Computed values

With RPBE//rev-vdW-DF2, we obtain for AlH3(N(CH3)3) adsorbed on Al-terminated Ni2Al3(10-11) (remark: the same calculation in rev-vdW-DF2 missed its lab check on binding energies) a Gibbs adsorption energy within the harmonic approximation at 200 °C and 10 Pa of 0.11 eV, a Gibbs adsorption energy within the harmonic approximation at 300 °C and 10 Pa of 0.39 eV and a Gibbs adsorption energy within the harmonic approximation at 400 °C and 10 Pa of 0.67 eV.